Computed values

r2SCAN run on a-InGaO (In:Ga = 2:1), O atom (bonded to 3 In and 1 Ga; 2.35 Å from the defect) at an O vacancy holding two H (charge +2; as one H on metal and a hydroxyl; the missing O was bonded to 1 In and 2 Ga; nearest metals Ga at 2.0 Å, Ga at 2.1 Å, In at 2.4 Å, In at 3.0 Å and Ga at 3.7 Å) (remark: such values missed their lab check; a learned potential made the glass) finished: ¹⁷O C_Q = 3.48 MHz, asymmetry parameter of the nuclear quadrupole interaction = 0.82
LAK on r²SCAN geometries run on amorphous In-Ga oxide (In:Ga = 1:2), O atom (bonded to 1 In and 2 Ga; 3.75 Å from the defect) at interstitial H (charge -1; as a hydroxyl; nearest metals Ga at 2.4 Å, Ga at 2.4 Å, Ga at 2.5 Å, Ga at 2.7 Å and In at 2.9 Å) (remark: such values missed their lab check; a learned potential made the glass; metals trap two of the electrons, and in HSE06 such forms are almost never as stable as charge +1; includes a lasting rearrangement of the glass) finished: ¹⁷O C_Q = 4.22 MHz
HSE06 on r²SCAN geometries run on amorphous phase of InGaZnO₄ (3 K/ps quench), O atom (bonded to 2 In, 1 Ga and 1 Zn; 3.27 Å from the defect) at an O vacancy holding one H (charge +1; as H on metal; the missing O was bonded to 1 In, 1 Ga and 1 Zn; nearest metals Zn at 1.8 Å, In at 2.0 Å, Ga at 2.5 Å, Ga at 3.3 Å and In at 3.7 Å) (remark: such values missed their lab check; a learned potential made the glass) finished: ¹⁷O C_Q = 1.35 MHz
HSE06 on r²SCAN geometries run on amorphous In-Ga-Zn oxide (In:Ga:Zn = 4:1:1), O atom (bonded to 3 In and 1 Zn; 2.77 Å from the defect) at an O vacancy (charge 0; the missing O was bonded to 4 In; nearest metals In at 1.8 Å, In at 2.1 Å, In at 2.2 Å, In at 2.8 Å and In at 3.5 Å) (remark: such values missed their lab check; a learned potential made the glass; includes a lasting rearrangement of the glass) finished: ¹⁷O C_Q = -1.94 MHz
LAK on r²SCAN geometries run on amorphous InGaZnO_x (In/Ga/Zn molar ratio 1/3/2), O atom (bonded to 2 In and 1 Zn; to 2 In and 2 Zn without the defect; 3.78 Å from the defect) at interstitial H (charge +1; as a hydroxyl; nearest metals Ga at 2.3 Å, Zn at 2.4 Å, Zn at 2.4 Å, Ga at 2.7 Å and Zn at 2.7 Å) (remark: such values missed their lab check; a learned potential made the glass) finished: ¹⁷O C_Q = 3.84 MHz
r2SCAN run on a-InZnO (In:Zn = 1:3), O atom (neighbours Zn at 1.95 Å (which has 4 O), Zn at 1.97 Å (4 O), Zn at 2.14 Å (4 O), In at 2.19 Å (5 O); 2.58 Å from the defect) at interstitial H (charge -1; as H on metal; nearest metals Zn at 1.7 Å, Zn at 1.8 Å, Zn at 2.4 Å, Zn at 3.0 Å and Zn at 3.3 Å) (remark: such values missed their lab check; a learned potential made the glass; it may ionize in a larger cell; usually not the lowest form at this charge) finished: ¹⁷O C_Q = 2.50 MHz, asymmetry parameter of the nuclear quadrupole interaction = 0.35
r2SCAN run on amorphous InGaZnO_x (In/Ga/Zn molar ratio 5/1/6), O atom (neighbours Ga at 1.89 Å (which has 4 O), In at 2.16 Å (4 O), In at 2.30 Å (5 O), In at 2.39 Å (5 O); 2.77 Å from the defect) at interstitial H (charge -1; as H on metal; nearest metals Zn at 1.6 Å, In at 2.0 Å, In at 3.3 Å, In at 3.3 Å and Zn at 3.4 Å) (remark: such values missed their lab check; a learned potential made the glass; usually not the lowest form at this charge) finished: ¹⁷O C_Q = -3.71 MHz, asymmetry parameter of the nuclear quadrupole interaction = 0.78
HSE06 on r²SCAN geometries run on a-InGaO (In:Ga = 1:1), O atom (bonded to 3 In; 3.53 Å from the defect) at an O vacancy holding one H (charge -1; as H on metal; the missing O was bonded to 3 In and 1 Ga; nearest metals Ga at 1.5 Å, In at 2.4 Å, In at 2.4 Å, In at 2.5 Å and Ga at 3.6 Å) (remark: such values missed their lab check; a learned potential made the glass; it may ionize in a larger cell; metals trap two of the electrons, and in HSE06 such forms are almost never as stable as charge +1) finished: ¹⁷O C_Q = 3.52 MHz
LAK on r²SCAN geometries run on amorphous In-Zn oxide (In:Zn = 1:2), O atom (bonded to 1 In and 3 Zn; 3.38 Å from the defect) at interstitial H (charge -1; as a hydroxyl; nearest metals Zn at 2.2 Å, Zn at 2.4 Å, Zn at 2.5 Å, Zn at 2.5 Å and Zn at 2.6 Å) (remark: such values missed their lab check; a learned potential made the glass; it may ionize in a larger cell; metals trap two of the electrons, and in HSE06 such forms are almost never as stable as charge +1; includes a lasting rearrangement of the glass) finished: ¹⁷O C_Q = -2.56 MHz
HSE06 on r²SCAN geometries run on amorphous InGaZnO_x (In/Ga/Zn molar ratio 2/3/1), O atom (bonded to 2 In and 1 Ga; 3.09 Å from the defect) at an O vacancy (charge +2; the missing O was bonded to 2 In and 2 Ga; nearest metals Ga at 2.4 Å, In at 2.5 Å, Ga at 2.6 Å, In at 2.9 Å and In at 3.6 Å) (remark: such values missed their lab check; a learned potential made the glass) finished: ¹⁷O C_Q = 4.79 MHz
LAK on r²SCAN geometries run on amorphous InGaZnO_x (In/Ga/Zn molar ratio 1/4/1), O atom (bonded to 2 Ga and 1 Zn; 2.70 Å from the defect) at an O vacancy holding one H (charge -1; as H on metal; the missing O was bonded to 2 Ga and 1 Zn; nearest metals Ga at 1.5 Å, Ga at 1.5 Å, Zn at 2.1 Å, Zn at 3.5 Å and Zn at 3.6 Å) (remark: such values missed their lab check; a learned potential made the glass; metals trap two of the electrons, and in HSE06 such forms are almost never as stable as charge +1) finished: ¹⁷O C_Q = 5.59 MHz
r2SCAN run on amorphous InGaZnO_x (In/Ga/Zn molar ratio 1/2/1), O atom (bonded to 3 Ga; 3.59 Å from the defect) at interstitial H (charge -1; as a hydroxyl; nearest metals Ga at 2.4 Å, Zn at 2.6 Å, In at 3.0 Å, Ga at 3.1 Å and Ga at 3.5 Å) (remark: such values missed their lab check; a learned potential made the glass; it may ionize in a larger cell; metals trap two of the electrons, and in HSE06 such forms are almost never as stable as charge +1) finished: ¹⁷O C_Q = 4.42 MHz, asymmetry parameter of the nuclear quadrupole interaction = 0.56
LAK on r²SCAN geometries run on a-GaZnO (Ga:Zn = 1:1), O atom (bonded to 1 Ga and 2 Zn; 2.51 Å from the defect) at an O vacancy holding two H (charge 0; as two H on metals; the missing O was bonded to 2 Ga and 1 Zn; nearest metals Ga at 1.7 Å, Ga at 2.0 Å, Zn at 2.4 Å, Zn at 3.0 Å and Zn at 3.3 Å) (remark: such values missed their lab check; a learned potential made the glass) finished: ¹⁷O C_Q = 4.65 MHz
r2SCAN run on a-InZnO (In:Zn = 2:1), O atom (bonded to 3 In and 1 Zn at 2.14 to 2.17 Å), defect-free, melt-quenched sample 3 (remark: such values missed their lab check; a learned potential made the glass) finished: ¹⁷O C_Q = 2.84 MHz, asymmetry parameter of the nuclear quadrupole interaction = 0.40
HSE06 on r²SCAN geometries run on a-GaZnO (Ga:Zn = 2:1), O atom (bonded to 2 Ga and 1 Zn at 1.79 to 1.98 Å), defect-free, melt-quenched sample 7 (remark: such values missed their lab check; a learned potential made the glass) finished: ¹⁷O C_Q = 5.95 MHz
r2SCAN run on amorphous InGaZnO_x (In/Ga/Zn molar ratio 3/1/1), O atom (of a hydroxyl; neighbours In at 2.12 Å (which has 6 O), In at 2.28 Å (5 O); H at 0.984 Å; 0.98 Å from the defect) at interstitial H (charge -1; as a hydroxyl; nearest metals Ga at 2.4 Å, In at 2.5 Å, In at 2.6 Å, Ga at 2.9 Å and In at 3.1 Å) (remark: such values missed their lab check; a learned potential made the glass; it may ionize in a larger cell; metals trap two of the electrons, and in HSE06 such forms are almost never as stable as charge +1; includes a lasting rearrangement of the glass; the sign means little, as η is near 1) finished: ¹⁷O C_Q = -4.32 MHz, asymmetry parameter of the nuclear quadrupole interaction = 0.99
LAK on r²SCAN geometries run on amorphous In-Zn oxide (In:Zn = 1:5), O atom (bonded to 4 Zn; 3.89 Å from the defect) at an O vacancy (charge 0; the missing O was bonded to 2 In and 2 Zn; nearest metals Zn at 1.7 Å, In at 1.9 Å, In at 2.3 Å, Zn at 2.3 Å and Zn at 2.9 Å) (remark: such values missed their lab check; a learned potential made the glass; it may ionize in a larger cell) finished: ¹⁷O C_Q = -1.96 MHz
HSE06 on r²SCAN geometries run on amorphous InGaZnO_x (In/Ga/Zn molar ratio 3/2/1), O atom (bonded to 2 In and 1 Ga; 3.78 Å from the defect) at an O vacancy (charge 0; the missing O was bonded to 2 In, 1 Ga and 1 Zn; nearest metals In at 1.7 Å, Ga at 1.8 Å, Zn at 2.2 Å, In at 2.4 Å and In at 3.4 Å) (remark: such values missed their lab check; a learned potential made the glass) finished: ¹⁷O C_Q = 5.13 MHz
r2SCAN run on amorphous InGaZnO_x (In/Ga/Zn molar ratio 2/1/1), O atom (bonded to 2 In and 1 Zn; 3.45 Å from the defect) at an O vacancy holding one H (charge -1; as H on metal; the missing O was bonded to 1 In, 1 Ga and 1 Zn; nearest metals Ga at 1.5 Å, In at 1.9 Å, Zn at 2.4 Å, Ga at 3.4 Å and Ga at 3.6 Å) (remark: such values missed their lab check; a learned potential made the glass; it may ionize in a larger cell; metals trap two of the electrons, and in HSE06 such forms are almost never as stable as charge +1) finished: ¹⁷O C_Q = 4.53 MHz, asymmetry parameter of the nuclear quadrupole interaction = 0.32
r2SCAN run on amorphous In-Ga-Zn oxide (In:Ga:Zn = 2:1:3), O atom (bonded to 1 In and 3 Zn; to 4 Zn without the defect; 2.13 Å from the defect) at interstitial H (charge -1; as H on metal; nearest metals Zn at 1.5 Å, Zn at 1.8 Å, Zn at 1.9 Å, Zn at 2.9 Å and Zn at 3.4 Å) (remark: such values missed their lab check; a learned potential made the glass; usually not the lowest form at this charge; includes a lasting rearrangement of the glass) finished: ¹⁷O C_Q = 2.32 MHz, asymmetry parameter of the nuclear quadrupole interaction = 0.87
r2SCAN run on a-InZnO (In:Zn = 5:1), O atom (bonded to 4 In; 2.81 Å from the defect) at interstitial H (charge -1; as H on metal; nearest metals In at 1.8 Å, In at 2.3 Å, In at 2.4 Å, In at 3.6 Å and In at 3.7 Å) (remark: such values missed their lab check; a learned potential made the glass; usually not the lowest form at this charge; includes a lasting rearrangement of the glass) finished: ¹⁷O C_Q = 1.84 MHz, asymmetry parameter of the nuclear quadrupole interaction = 0.89
r2SCAN run on a-GaZnO (Ga:Zn = 1:2), O atom (bonded to 2 Ga and 1 Zn at 1.85 to 2.01 Å), defect-free, melt-quenched sample 4 (remark: such values missed their lab check; a learned potential made the glass) finished: ¹⁷O C_Q = 4.22 MHz, asymmetry parameter of the nuclear quadrupole interaction = 0.35
r2SCAN run on amorphous InGaZnO_x (In/Ga/Zn molar ratio 2/1/2), O atom (neighbours Ga at 1.83 Å (which has 4 O), Zn at 1.93 Å (5 O), In at 2.27 Å (6 O); H at 2.24 Å; 2.24 Å from the defect) at an O vacancy with one H 2.9 Å away (charge -1; as H on metal; the missing O was bonded to 2 Ga and 1 Zn; the metals nearest to the vacant site are In at 2.1 Å, In at 2.1 Å, Zn at 2.2 Å, Zn at 3.3 Å and Ga at 3.4 Å) (remark: such values missed their lab check; a learned potential made the glass; it may ionize in a larger cell; metals trap two of the electrons, and in HSE06 such forms are almost never as stable as charge +1; includes a lasting rearrangement of the glass) finished: ¹⁷O C_Q = 5.00 MHz, asymmetry parameter of the nuclear quadrupole interaction = 0.14
r2SCAN run on a-InZnO (In:Zn = 1:1), O atom (bonded to 3 In and 1 Zn; 2.87 Å from the defect) at an O vacancy (charge 0; the missing O was bonded to 2 In and 2 Zn; nearest metals In at 1.7 Å, In at 2.0 Å, Zn at 2.1 Å, Zn at 2.5 Å and In at 3.6 Å) (remark: such values missed their lab check; a learned potential made the glass; the sign means little, as η is near 1) finished: ¹⁷O C_Q = 1.70 MHz, asymmetry parameter of the nuclear quadrupole interaction = 0.98